[r2SCAN-D4//PBE0-D3(BJ)] the gas-phase reaction SiH2(NHtBu)2 → SiH(NHtBu) + tBuNH2 (remark: not checked against measurements): enthalpy of reaction at 298 K = 218.7 kJ mol⁻¹
[CCSD(T)//ωB97X-D3(BJ)] protolytic elimination of HCl from SiCl₄ + H₂O₂ to form SiCl₃OOH in the gas phase: ΔH_rxn at 298 K = -9.4 kJ mol⁻¹
[PBE0-D3(BJ)//ωB97X-D3(BJ)] gas-phase silylation reaction MoCl₅ + SiH₂Cl₂ → Mo(SiHCl₂)Cl₄ + HCl (remark: not checked against measurements): ΔH_rxn at 298 K = 26.1 kJ mol⁻¹
[ωB97M(2)//PBE0-D3(BJ)] gas-phase reaction WF4 + NH3 → WF3(NH2) + HF (remark: not checked against measurements): enthalpy of reaction at 298 K = 39.2 kJ mol⁻¹
[ωB97M(2)//PBE0-D3(BJ)] the gas-phase reaction ZnCl2 + HF → ZnFCl + HCl (remark: not checked against measurements): enthalpy of reaction at 298 K = 57.9 kJ mol⁻¹
[ωB97M(2)//PBE0-D3(BJ)] gas-phase reaction Hf(NEtMe)4 + HF → HfF(NEtMe)3 + HNEtMe (remark: not checked against measurements): enthalpy of reaction at 298 K = -122.0 kJ mol⁻¹
[PW6B95-D3(BJ)//ωB97X-D3(BJ) (ωB97X-V for some structures)] gas-phase oxidative addition Ru(PhEt) + Si2H6 → Ru(PhEt)(SiH3)2, PhEt: ethylbenzene (remark: the same calculation in ωB97M-V missed its lab check on transition metals' reaction enthalpies; a species has a lower, rearranged form; the bond is only partly broken in the product; a species is a high-lying triplet, not what would really form): ΔH_rxn at 298 K = -163.9 kJ mol⁻¹
[r2SCAN+rVV10//PBE0-D3(BJ)] gas-phase reaction Zn(C2H5)F → ZnHF + C2H4 (remark: not checked against measurements): enthalpy of reaction at 298 K = 114.6 kJ mol⁻¹
[CCSD(T)//PBE0-D3(BJ)] gas-phase reaction AlH2Me → AlH + CH4 (remark: not checked against measurements): enthalpy of reaction at 298 K = 106.0 kJ mol⁻¹
[ωB97M(2)//PBE0-D3(BJ)] the gas-phase reaction BMe2(NEt2) → BMe2(NHEt) + C2H4 (remark: not checked against measurements): enthalpy of reaction at 298 K = 75.7 kJ mol⁻¹
[r2SCAN-D4//ωB97X-D3(BJ)] gas-phase reaction WCl5 + Si(NH2)4 → W(NHSi(NH2)3)Cl4 + HCl, second reactant: a molecular model of an amino group; surface modeled: silicon nitride (remark: not checked against measurements; the new group bends back onto the metal, which a surface may not allow; strong spin-orbit coupling is left out): ΔH_rxn at 298 K = -64.9 kJ mol⁻¹
[RPBE//PBE0-D3(BJ)] the gas-phase reaction Zn(C2H5)F → Zn(C2H5) + F (remark: not checked against measurements): enthalpy of reaction at 298 K = 509.0 kJ mol⁻¹
[CCSD(T)//ωB97X-D3(BJ)] gas-phase oxidative addition Rh(EtCp) + SiH4 → RhH(EtCp)(SiH3) (remark: the same calculation in ωB97M-V missed its lab check on transition metals' reaction enthalpies): ΔH_rxn at 298 K = -231.7 kJ mol⁻¹
[PW6B95-D3(BJ)//ωB97X-D3(BJ)] ligand-exchange reaction Co(tmeda)Cl₂(g) + AlH₃(g) → CoH(tmeda)Cl(g) + AlH₂Cl(g), tmeda: tetramethylethylenediamine (remark: not checked against measurements): ΔH_rxn at 298 K = 21.4 kJ mol⁻¹
[ωB97M-V//ωB97X-D3(BJ)] protolytic elimination of HCl from PtCl₂(CO)₂ + HCOOH to form Pt(HCOO)Cl(CO)₂ in the gas phase (remark: this method missed its lab check on transition metals' reaction enthalpies): ΔH_rxn at 298 K = 31.7 kJ mol⁻¹, Gibbs free energy of the products relative to the reactants at 100 °C and 1 bar = 42.6 kJ mol⁻¹, Gibbs free energy of the products relative to the reactants at 200 °C and 1 bar = 45.6 kJ mol⁻¹, Gibbs free energy of the products relative to the reactants at 300 °C and 1 bar = 48.5 kJ mol⁻¹, Gibbs free energy of the products relative to the reactants at 400 °C and 1 bar = 51.3 kJ mol⁻¹
[PBE0-D3(BJ)//ωB97X-D3(BJ)] the gas-phase insertion CuCl + SiF2 → Cu(SiClF2) (remark: the same calculation in ωB97M-V missed its lab check on transition metals' reaction enthalpies): ΔH_rxn at 298 K = -190.6 kJ mol⁻¹
[ωB97M(2)//PBE0-D3(BJ)] gas-phase reaction GaH3 + NH3 → GaH2(NH2) + H2 (remark: not checked against measurements): enthalpy of reaction at 298 K = -42.6 kJ mol⁻¹
[r2SCAN-D4//PBE0-D3(BJ)] the gas-phase reaction SiH3(NsBu2) + H2O → SiH2(NsBu2)(OH) + H2: enthalpy of reaction at 298 K = -101.3 kJ mol⁻¹
[ωB97M(2)//PBE0-D3(BJ)] the gas-phase reaction Ge(NEt2)4 → Ge(NHEt)(NEt2)3 + C2H4 (remark: not checked against measurements): enthalpy of reaction at 298 K = 73.7 kJ mol⁻¹
[ωB97M-V//PBE0-D3(BJ)] gas-phase reaction RhCl(cod) + H2 → RhH(cod) + HCl, cod: 1,5-cyclooctadiene (remark: not checked against measurements): enthalpy of reaction at 298 K = 123.6 kJ mol⁻¹, Gibbs energy change on reaction at 298 K and 1 bar = 116 kJ mol⁻¹, Gibbs energy change on reaction at 500 K and 1 bar = 110 kJ mol⁻¹, Gibbs energy change on reaction at 700 K and 1 bar = 105 kJ mol⁻¹
[CCSD(T)//PBE0-D3(BJ)] the gas-phase reaction SnMe3(iBu) → SnHMe3 + Me2C=CH2 (remark: not checked against measurements): enthalpy of reaction at 298 K = 91.7 kJ mol⁻¹
[optB88-vdW//PBE0-D3(BJ)] gas-phase reaction CH2CHCHCH2 → CH2CHCCH + H2 (remark: not checked against measurements): enthalpy of reaction at 298 K = 173.6 kJ mol⁻¹
[ωB97M-V//PBE0-D3(BJ)] gas-phase reaction Ti(iPr)(NMe2)3 → TiH(NMe2)3 + propene (remark: not checked against measurements): enthalpy of reaction at 298 K = 99.6 kJ mol⁻¹, Gibbs energy change on reaction at 298 K and 1 bar = 49 kJ mol⁻¹, Gibbs energy change on reaction at 500 K and 1 bar = 14 kJ mol⁻¹, Gibbs energy change on reaction at 700 K and 1 bar = -21 kJ mol⁻¹
[ωB97M-V//PBE0-D3(BJ)] the gas-phase reaction Te(NMe2)2 + H2O → Te(NMe2)(OH) + HNMe2 (remark: not checked against measurements): enthalpy of reaction at 298 K = 5.6 kJ mol⁻¹, Gibbs energy change on reaction at 298 K and 1 bar = -5 kJ mol⁻¹, Gibbs energy change on reaction at 500 K and 1 bar = -13 kJ mol⁻¹, Gibbs energy change on reaction at 700 K and 1 bar = -21 kJ mol⁻¹
[CCSD(T)//ωB97X-D3(BJ)] the gas-phase reaction MoO2Br2 + Si(CH3)(OSiH3)3 → MoO2(CH3)Br + SiBr(OSiH3)3, second reactant: a molecular model of a methyl; surface modeled: a low-k organosilicate (remark: not checked against measurements): ΔH_rxn at 298 K = 42.9 kJ mol⁻¹
[PW6B95-D3(BJ)//ωB97X-D3(BJ)] gas-phase abstraction pathway from SiH₂I₂ + H to SiH₂I + HI: ΔH_rxn at 298 K = 4.6 kJ mol⁻¹
[CCSD(T)//ωB97X-D3(BJ)] bimolecular gas-phase addition step SiH₄ + MoOF₄ → MoH(SiH₃O)F₄ (remark: not checked against measurements): ΔH_rxn at 298 K = 53.5 kJ mol⁻¹
[PBE0-D3(BJ)] the gas-phase reaction Mg(OEt)2 → MgH(OEt) + MeCHO (remark: not checked against measurements): enthalpy of reaction at 298 K = 170.1 kJ mol⁻¹, ΔrS(298 K, 1 bar) = 156 J/(mol K)
[r2SCAN-D4//ωB97X-D3(BJ)] gas-phase silylation reaction SiCl₄ + Si₂H₆ → SiH₃SiCl₃ + SiH₃Cl (remark: not checked against measurements): ΔH_rxn at 298 K = 0.1 kJ mol⁻¹
[PW6B95-D3(BJ)//ωB97X-D3(BJ)] bimolecular gas-phase abstraction step SiH₃ + RhCl₃ → SiH₃Cl + RhCl₂ (remark: the same calculation in ωB97M-V missed its lab check on transition metals' reaction enthalpies; a ground state's spin is unsure): ΔH_rxn at 298 K = -257.1 kJ mol⁻¹
[CCSD(T)//PBE0-D3(BJ)] the gas-phase reaction HfBr3 → HfBr2 + Br (remark: not checked against measurements): enthalpy of reaction at 298 K = 425.1 kJ mol⁻¹
[ωB97M(2)//PBE0-D3(BJ)] the gas-phase reaction Ir(allyl)(cod) + NH3 → Ir(NH2)(cod) + propene, cod: 1,5-cyclooctadiene (remark: not checked against measurements; a species has a lower, rearranged form): enthalpy of reaction at 298 K = 120.0 kJ mol⁻¹